Simulation summary

CuPt$_{2}$S$_{4}$ [P2/m, #10], at T = 600 K by r2SCAN meta-GGA => median free path of the heat carriers 58 nm, thermal-conductivity-weighted median phonon group velocity 2.4 km/s, median lifetime of heat-carrying phonons 22 ps
O1-nickel dioxide, electrons in the conduction band by r²SCAN+U + spin-orbit coupling (remark: The undoped crystal's own electrons and holes change the coefficient by 10 μV/K or more up to 10¹⁸ per cm³ at 900 K, and the second set's often at heavier doping and lower temperature too. Those values hang on the gap, and on giving electrons and holes the same relaxation time. HSE06 gives these bands a gap of 2.48 eV) => Seebeck coefficient α for a doping density of 1e+18/cm³ at 900 K -783 μV/K, Seebeck coefficient α for a doping density of 1e+19/cm³ at 900 K -596 μV/K, Seebeck coefficient α for a doping density of 1e+20/cm³ at 900 K -399 μV/K, Seebeck coefficient α for a doping density of 1e+21/cm³ at 900 K -213 μV/K
CaCdGe [P$\bar{6}$2m, #189] by r²SCAN + spin-orbit coupling (remark: The undoped crystal's own electrons and holes change the coefficient by 10 μV/K or more up to 10²⁰ per cm³ at 300 K, up to 10²⁰ at 600 K and up to 10²⁰ at 900 K, and the second set's often at heavier doping and lower temperature too. Those values, of which some even have their sign reversed, hang on the overlap, and on giving electrons and holes the same relaxation time. r2SCAN can close a real gap. HSE06 gives these bands no gap) => intrinsic conductivity normalised by the relaxation time τ at 300 K 17 ×10¹⁸ per Ω m s, intrinsic conductivity normalised by the relaxation time τ at 600 K 20 ×10¹⁸ per Ω m s, intrinsic conductivity normalised by the relaxation time τ at 900 K 26 ×10¹⁸ per Ω m s
lithium metagermanate [Cmc2$_{1}$, #36] by r2SCAN meta-GGA => high-frequency edge of the phonon DOS 903 cm⁻¹, highest Γ-point LO phonon wavenumber 903 cm⁻¹, mean vibrational frequency 421 cm⁻¹, Θ$_{D}$ from the first moment of the phonon DOS 808 K, largest phonon band gap 67 cm⁻¹, vibrational zero-point energy 78.3 meV atom⁻¹
Dy$_{2}$SnS$_{5}$ [Pbam, #55], at T = 300 K by r2SCAN meta-GGA => frequency at 50% cumulative lattice thermal conductivity 48 cm⁻¹, frequency at 90% cumulative lattice thermal conductivity 145 cm⁻¹
Mg$_{3}$CdO$_{4}$ [Pmn2$_{1}$, #31], at T = 600 K by r2SCAN meta-GGA => frequency ω at which the normalized cumulative κ$_{L}$ of 100 nm grains reaches 50% 144 cm⁻¹, frequency ω at which the normalized cumulative κ$_{L}$ of 100 nm grains reaches 90% 316 cm⁻¹
RePCl9 [P-1] by r²SCAN+rVV10 => root-mean-square displacement of Re along one axis at 298 K 0.128 Å, root-mean-square displacement of P along one axis at 298 K 0.142 Å, root-mean-square displacement of Cl along one axis at 298 K 0.166 Å
Ca$_{2}$PF [Pmmn, #59], at T = 600 K by r2SCAN meta-GGA => lattice thermal conductivity κ$_{L}$ in the a direction 3.1 W/mK, lattice contribution to the b-axis thermal conductivity 3.8 W/mK, κ$_{L}$,c 2.6 W/mK